Within PBEsol, Zn2Hf3 (P4/mmm) is found to have an average volume per atom of 18.2 A^3/atom.
Within r²SCAN, vanadium-site Ni (Ni_V) (site 1 of 3) in pentavanadium octasulfide (V5S8) (C2/m) (1 in 10) (remark: doubtful: it includes the strain energy of another functional's geometry) is found to have a ΔE_sub of 1.96 eV.
A neutral Zn interstitial (Zn_i) in ZnHf5Sb3 (P63/mcm) (36-atom cell, from the pure elements) was studied in optPBE-vdW (remark: doubtful: it includes the strain energy of another functional's geometry), where its defect formation enthalpy ΔH_f equals 4.60 eV.
Al-site Pb (PbAl) in Al2Co (P4/mmm) (1 in 16) was studied in r²SCAN, where its unit cell dimension a equals 4.121 Å, its lattice parameter c equals 2.656 Å, its avg. dopant–NN distance (10 neighbors) equals 2.773 Å and its per-atom volume change ΔV/V_0 equals 2.825 %.
GaScSi2O7 (C2) was studied in r²SCAN, where its formation energy per atom equals -3.02 eV per atom.
RbVN2 (I-42d) was studied in PBEsol, where its theoretical energy gap equals 0.66 eV.
Within r2SCAN+rVV10, Al substituting for Si in CuSiO3 (Pmma) (8.33% Al) (remark: not the ground state) is found to have a unit cell dimension a of 8.472 Å, a lattice constant b of 2.835 Å, a lattice parameter c of 4.646 Å, an avg. dopant–NN distance (4 neighbors) of 1.763 Å and a per-atom volume change ΔV/V_0 of -0.401 %.
Within TPSS, Lu substituting for Sc in C15 ScIr2 (Fd-3m) (1 in 8) is found to have an electronic DOS in a window of about ±0.4 eV centered on the Fermi energy of 0.791 states/eV per atom.
A (11-20) slab of Hg2NaKBr6 (R-3) (10.7 Å film) was studied in LDA, where its VBM depth below vacuum equals 6.70 eV.
Mn substituting for Ru in CsCl-type RuSi (Pm-3m) (1 in 16) was studied in PET-OMat-S (machine-learned potential), where its ΔE_sub equals 0.37 eV.
Within HSE12, InSc2N3 (Pmmn) is found to have a theoretical lowest direct band-gap energy E_dir of 2.500 eV.
W-site In (InW) in alpha-tungsten trioxide (P4/ncc) (1 in 8) was studied in LDA (remark: doubtful: it includes the strain energy of another functional's geometry), where its ΔE_sub equals 9.73 eV.
Sc substituting for Al (6-fold site) in θ-Al2O3 (C2/m) (1 in 24) was studied in SG4, where its ΔE_sub equals -0.81 eV.
In6AsSb5 (P4mm) was studied in r2SCAN+rVV10 (remark: doubtful), where its electronic DOS in a window of about ±0.4 eV centered on the Fermi energy equals 0.277 states/eV per atom.
Within r²SCAN, a (10-10) slab of InAg2ScO4 (P-3m1) (14.0 Å film) is found to have an E_vac − E_CBM of 4.46 eV.
Sn-site Pt (PtSn) in SnSb2Te4 (R-3m) (1 in 4) was studied in MACE-MPA-0 (machine-learned potential) (remark: doubtful: it includes the strain energy of another functional's geometry), where its ΔE_sub equals 0.62 eV.
Within HSE06, O-site H (HO) (site 1 of 3) in Bi2SO6 (C2/c) (4.17% H) is found to have a theoretical largest eigenvalue gap in the neighborhood of the Fermi level of 2.317 eV, a theoretical highest occupied to lowest unoccupied eigenvalue gap of 1.569 eV, a total magnetic moment per cell of 1 μ_B and a largest atomic spin magnetic moment of 0.436 μ_B.
Sc substituting for Y (site 1 of 3) in Y5Ag (P4/mmm) (1 in 20) was studied in r2SCAN+SOC, where its ΔE_sub equals 0.12 eV.
Within HSE06, a neutral C interstitial (C_i) in Y6CSe5 (C2/m) (36-atom cell) is found to have an electronic DOS in a window of about ±0.4 eV centered on the Fermi energy of 0.321 states/eV per atom.
RbKCs2Te2Se4 (Cm) was studied in HSE06, where its Cs2KRbTe6–Cs2KRbSe6 mixing energy (Cm endmembers as reference) equals -46.56 meV atom⁻¹.
Within r²SCAN, Cr9W4 (R-3m) is found to have an electronic DOS in a window of about ±0.4 eV centered on the Fermi energy of 1.032 states/eV per atom.
A neutral missing O atom (VO) (site 5 of 6) in BiZnO3 (P-1) (40-atom cell) was studied in r²SCAN, where its average nearest-neighbor outward relaxation at the defect site equals 0.119 Å and its maximum host-atom displacement Δr_max equals 0.308 Å.
Within MACE-MPA-0 (machine-learned potential), a neutral missing Pt atom (VPt) in Pt2Ta5Ti (P-4m2) (32-atom cell, from the pure elements) is found to have a defect formation enthalpy ΔH_f of 4.87 eV.
Within HSE06, a (110) slab of BiAgF4 (I41md) (10.8 Å film) (remark: doubtful: it includes the strain energy of another functional's geometry) is found to have a γ_surf of 0.19 J m-2.
N-site O (ON) (site 2 of 7) in Ti3Zr2Hf2N7 (R3m) (14.3% O) was studied in r2SCAN+rVV10, where its electronic DOS in a window of about ±0.4 eV centered on the Fermi energy equals 0.380 states/eV per atom.
ZrSc3 (P4/mmm) was studied in LDA, where its theoretical energy gap equals 0.00 eV.
Within PET-OMat-S (machine-learned potential), TaNiO4 (I41md) (remark: without LO-TO splitting) is found to have a maximum zone-center phonon frequency (no LO-TO splitting) of 811 1/cm.
Within MS1, Cd-site Hg (HgCd) (site 1 of 3) in ZnCd6S7 (F222) (1 in 12) (remark: doubtful: it includes the strain energy of another functional's geometry) is found to have a ΔE_sub of 1.04 eV.
Within LDA, a (100) slab of IrTiSr (P4/nmm) (10.7 Å film) is found to have an electronic DOS in a window of about ±0.2 eV centered on the Fermi energy of 1.167 states/eV per atom.
Ni-site Zn (ZnNi) in Al5Ni2La (Immm) (1 in 8) was studied in HSE06, where its electronic DOS in a window of about ±0.4 eV centered on the Fermi energy equals 0.267 states/eV per atom.
Within PBEsol, a (100) slab of ordered Mg0.4Cd0.6Te (C2) (10.2 Å film) is found to have a VBM depth below vacuum of 5.24 eV.
Within LDA, PbLa2I2 (P-3m1) (remark: doubtful: the gap is so narrow that the bands may be inverted) is found to have a directional harmonic mean hole mass ⟨1/m_h*⟩⁻¹ of 0.650 m_0.